Within r2SCAN, a rhombohedral WY₆O₁₂(0001) slab (R3̄) (3 O termination above 3 O and 3 Y, from the bulk band edges) is found to have an E_vac − E_CBM of 2.85 eV.

Within HSE06, substitutional gallium on the silicon site adjacent to substitutional sulfur on the oxygen site (Ga_{Si}–S_{O}) in α-quartz SiO₂ is found to have a net spin moment at charge +2 of 1 μB, a net spin moment at charge +1 of 0 μB, a net spin moment at charge 0 of 1 μB and a net spin moment at charge -1 of 0 μB.